{"compound": "Sb2SSeTe", "space_group": "R3m", "method": "PBE0@PBE", "theoretical smallest direct gap [eV]": 1.106}
{"compound": "orthorhombic niobium pentoxide", "space_group": "Pmm2", "system": "+1.6% isotropic strain within the (010) plane", "method": "PBEsol", "lattice constant a [Å]": 3.869, "lattice constant b [Å]": 7.242, "lattice constant c [Å]": 6.283, "density [g/cm³]": 5.015, "mean distance to the nearest neighbour [Å]": 1.927, "shortest distance from O to its first shell of neighbours [Å]": 1.886, "experimental value": "unstrained Nb2O5 (phase not stated): density = 4.46 g/cm³"}
{"compound": "SrLaCuO4", "space_group": "I4mm", "system": "+1.5% biaxial strain in the (001) plane", "method": "PBEsol", "volume [Å³/atom]": 13.1}
{"compound": "tetragonal NbTaK2O6", "space_group": "P4/mmm", "system": "+5.4% shear, axes [001] and [100]", "method": "PBE", "remark": "doubtful", "mean electron effective mass [m_e]": 0.39}
{"compound": "CsCuVF6", "space_group": "C2/c", "method": "PBE+U", "largest spin moment on one atom [μB]": 1.840}
{"compound": "monoclinic SnGeSb2Te5", "space_group": "Cm", "system": "ε_biax = +2% in the (010) plane, all other strains zero", "method": "HSE06", "theoretical band gap [eV]": 0.00}
{"compound": "L12 Pd3Sn", "space_group": "Pm-3m", "method": "revPBE", "lowest optical phonon at the zone centre (negative if imaginary) [cm⁻¹]": 96.62}
{"compound": "AlPS4", "space_group": "P222", "method": "PET-MAD-S 1.6+D3(BJ) (machine-learned potential)", "energy relative to the P-42c structure [meV/atom]": 22.33}